compound  symmetry  case  theory  bulk elastic modulus [GPa]
HgCd7S6Se2  Cm  -  Stillinger-Weber (force field)  60
HfSi  Cmmm  on the lattice of TiSi  PET-MAD-S 1.6 (machine-learned potential)  217
TiTaRu2  P4/mmm  -  PBE  231
ordered CdTe0.25Se0.75  P-43m  -  PBEsol+D3  58
Ga7PAs5Sb  R3m  -  GFN1-xTB (tight binding)  58
TiMo2AlCo8  P3m1  -  SevenNet-l3i5 (machine-learned potential)  218
Zn3S2Te  P3m1  -  PBE  57
MoZr2C2N  P3m1  -  PET-OMAD-S (machine-learned potential)  256